Computed values

Calculations on Si3GeSn2 in Imm2 (+1% uniaxial strain along [010]) with GGA-PBEsol yield a volume of 25 Å³/atom.

Calculations on ZrNbCN in R3m with PET-MAD-S 1.6 (machine-learned potential) yield a volume of 12 Å³/atom.